Computed values

According to r²SCAN, CuPt3 (space group R-3m, No. 166) has a Pt–Cu nearest-neighbor distance of 2.62 Å and a minimum Pt–Pt interatomic distance of 2.74 Å.